DFT results

We ran r²SCAN on SrLaPt2P2 (P-3m1) (under biaxial strain of +2% in the (0001) plane) and found that its lattice constant a is 4.254 Å, its lattice constant c is 8.491 Å, its density is 8.468 g/cm³, its mean distance to the nearest neighbour is 2.718 Å, its shortest distance from Sr to its first shell of neighbours is 3.289 Å and its longest distance from Sr to its first shell of neighbours is 3.302 Å.

We ran r²SCAN on V5WRu4 (P4/mmm) and found that its volume is 13.6 Å³ per atom.

When LiYCu4 (F-43m) is calculated with GGA-PBEsol (remark: without LO-TO splitting), the highest zone-center phonon frequency is 326 cm⁻¹.

When BeCdHg4Zn2Te8 (Cm) (at a pressure of 2 GPa) is calculated with r²SCAN0, the computed band gap is 1.70 eV.